DFT results

We ran r2SCAN+rVV10 on FeTaTe3 in P21/m and found that its exfoliation energy is 20.71 meV/Å².

We ran r2SCAN+rVV10 on AsTe2Ti2 in R-3m and found that its exfoliation energy is 23.61 meV/Å².

When ClCrO in Pmmn is calculated with r2SCAN+U+rVV10, the exfoliation energy is 15.2 meV/Å².

When MnSe4Si2 in R-3m is calculated with r2SCAN+rVV10, the exfoliation energy is 20.6 meV/Å² and the exfoliation energy without the dispersion term is 4.18 meV/Å².

When Cl2GdI in C2/m is calculated with r2SCAN+rVV10, the exfoliation energy is 9.8 meV/Å² and the exfoliation energy without the dispersion term is 1.76 meV/Å².

We ran r2SCAN+U+rVV10 on NiCo3O8 in R-3m and found that its exfoliation energy is 22.55 meV/Å².

We ran r2SCAN+rVV10 on Ga2Se3 in P-3m1 (orbitals: Ga Se) and found that its exfoliation energy is 19.2 meV/Å², its share of Ga s at the top of a free layer's filled states is 0.00 %, its share of Ga p at the top of a free layer's filled states is 1 %, its share of Se s at the top of a free layer's filled states is 0.00 %, its share of Se p at the top of a free layer's filled states is 97 % and its share of Ga s at the bottom of a free layer's empty states is 36 %.

When paraguanajuatite (Bi2Se3) is calculated with r2SCAN+rVV10, the exfoliation energy is 18.5 meV/Å².

We ran optB86b-vdW on SeTaTi in P4/nmm and found that its exfoliation energy is 31.9 meV/Å².

When I4MnSn in C2/m is calculated with r2SCAN+U, the exfoliation energy is 2.7 meV/Å².

When SrBi2Se4 in R-3m is calculated with r2SCAN+rVV10, the exfoliation energy is 17.9 meV/Å² and the exfoliation energy without the dispersion term is 3.9 meV/Å².

We ran r2SCAN+D4 on HfSSe2 in P21/m and found that its exfoliation energy is 16.9 meV/Å².

We ran r2SCAN+rVV10 on Co2Nb4Te13 in C2/m and found that its exfoliation energy is 21.8 meV/Å² and its exfoliation energy without the dispersion term is 5.04 meV/Å².

We ran r2SCAN+D4 on Ga2SeS in P-3m1 and found that its exfoliation energy is 15.1 meV/Å².

When 4H-NbSe2 is calculated with r2SCAN+rVV10, the exfoliation energy is 22.5 meV/Å² and the exfoliation energy without the dispersion term is 4.68 meV/Å².

We ran r2SCAN+D4 on ScTe3 in Cmcm and found that its exfoliation energy is 20.5 meV/Å² and its exfoliation energy without the dispersion term is 6.51 meV/Å².